Si(100)-(2×1) with coadsorbed NH2 and H (one pair per dimer, all NH2 along one edge of the dimer row), band of the Mo-N stretch of NH bonded to Mo and Si (mixed with the Si-N stretch of NH bonded to Mo and Si; one mode per cell) at the reacting site after the step N-H* + MoO2Cl2 → N-MoO2Cl* + HCl, A_cell = 1.2 nm²
functional: r²SCAN+rVV10
remark: the product may have lower forms
harmonic wavenumber: 847 cm-1

HfCl4/AlN(10-10), clean surface, adsorbed without dissociation, 1.08/nm²
functional: RPBE-D3//r²SCAN+rVV10
remark: not checked against measurements
adsorption energy (negative if bound): -4.64 eV

β-Si3N4(0001) with 6.0 NH2 and 6.0 NH per nm², band of the less bonded N-H stretch of hydrogen-bonded NH2 bonded to Mo and Si (one mode per cell) at the reacting site after the step Mo(CO)6 → Mo(CO)5* + CO, 1.5 nm² cell
functional: r²SCAN+rVV10
remark: such values missed their lab check in r2SCAN+rVV10; the product may have lower forms
harmonic wavenumber: 3442 cm-1
harmonic wavenumber with D in place of H: 2519 cm-1

bare Mo(110), MoCl5 adsorbed on a full inhibitor layer of ethanol (bound by EtOH → C2H5O* + ½ H2; 5.9 per nm²), less one molecule per cell,, 1.54 nm² cell
functional: transition-state theory on rev-vdW-DF2//r²SCAN+rVV10
remark: not checked against measurements; the inhibitors move aside, over an unknown barrier; the reference layer relaxed to a lower form; with estimated vibrations
Arrhenius activation energy of molecular desorption (400 °C): 4.72 eV
log10 of the rate constant of molecular desorption in s⁻¹ (250 °C): -27.4
log10 of the rate constant of molecular desorption in s⁻¹ (400 °C): -17.3
log10 of the rate constant of molecular desorption in s⁻¹ (550 °C): -10.9

methylated amorphous SiO2 as a model for SiOCH, with 2.8 Si–CH3 nm⁻² and 1.4 OH nm⁻², reaction [C4H9O3P]H* + Hf(NMe2)4 → [C4H9O3P]Hf(NMe2)3* + HNMe2 (Hf(NMe2)4 = tetrakis(dimethylamido)hafnium) at a full inhibitor layer of butylphosphonic acid (bound by BuPO3H2 + OH* → PC4H10O3* + H2O; 0.7 per nm²), in-plane cell area 1.45 nm², pressure of the gas 10 Pa
functional: transition-state theory on ωB97M-V//r²SCAN+rVV10
remark: not checked against measurements; from a constrained structure, not a true saddle; one patch of a glass that a learned potential made; the slab may have a lower form; with estimated vibrations
log10 of the rate constant of the reaction from the adsorbed state in s⁻¹ (250 °C): 11.4
log10 of the reverse rate constant in s⁻¹ (250 °C): -4.6
log10 of the reaction probability per collision (250 °C): -0.5

amorphous InGaZnO4, O atom (neighbours Ga at 1.81 Å (which has 4 O), Zn at 1.96 Å (4 O), Zn at 1.96 Å (4 O); 2.81 Å from the defect) at an O vacancy (charge 0; the missing O was bonded to 1 In, 1 Ga and 2 Zn; nearest metals In at 1.7 Å, Ga at 1.7 Å, Zn at 2.4 Å, Zn at 2.8 Å and In at 3.6 Å)
functional: r2SCAN meta-GGA
remark: not checked against measurements; a learned potential made the glass; with the core hole its sign may differ
initial-state O 1s binding-energy shift (relative to its element's mean in the defect-free film): -0.62 eV
initial-state O 1s binding-energy shift (relative to the same atom without the defect): -0.60 eV

monoclinic HfO2 (#14), As(O), O site surrounded by 4 Hf atoms averaging 2.20 Å away, m_tot(q = +5) = 0 μB, m_tot(q = +4) = 1 μB, q = +5 not in its ground-state configuration
functional: DD-r²SCAN
remark: it has rearranged away from the named sites; one charge is never the lowest (negative U); an unsure charge correction; the host also self-traps holes; such values missed their lab check
vertical emission energy if radiative (hole capture at charge +4): 0.23 eV
vertical photoionization energy (hole release from charge +5): 4.85 eV

surface reaction CCO_ads → C2_ads + O_ads on single-crystal Ru(0001)
functional: harmonic transition-state theory on r²SCAN+rVV10//rev-vdW-DF2
remark: the same calculation in rev-vdW-DF2 missed its lab check on barriers
log10 of the forward rate constant in s⁻¹ (200 °C): -8.2
log10 of the forward rate constant in s⁻¹ (300 °C): -4.7
log10 of the forward rate constant in s⁻¹ (400 °C): -2.3
log10 of the backward rate constant in s⁻¹ (300 °C, per site at unit coverages): -7.3

HfZrO4 (#7), nearest-neighbor C(O)–F(O) pair, polar orthorhombic phase, Hf and Zr in alternate (001) planes, charge +1, on the O site with 2 Zr at 2.04 to 2.16 Å and 1 Hf at 2.13 Å and the O site with 2 Hf at 2.04 to 2.13 Å and 1 Zr at 2.17 Å, atom: F with 2 Hf at 2.14 to 2.21 Å, 1 Zr at 2.46 Å and 4 O at 2.53 to 2.75 Å, part of the defect
functional: r2SCAN meta-GGA
Bader charge of F (ground state): -0.81 e

Ge on Ga's site with added H near the interface of amorphous Al2O3 on amorphous InGaZnO4, 2.2 Å into the amorphous InGaZnO4 from interface 1
functional: HSE06 hybrid DFT
remark: one site in one model; includes a wider rearrangement of the stack; not checked against measurements
binding energy (positive if bound) relative to interstitial H 4.7 Å into the amorphous InGaZnO4 (Fermi level at the VBM of amorphous InGaZnO4): -0.13 eV
binding energy (positive if bound) relative to interstitial H 4.7 Å into the amorphous InGaZnO4 (Fermi level at mid-gap of amorphous InGaZnO4): -0.13 eV
binding energy (positive if bound) relative to interstitial H 4.7 Å into the amorphous InGaZnO4 (Fermi level at the CBM of amorphous InGaZnO4): -0.13 eV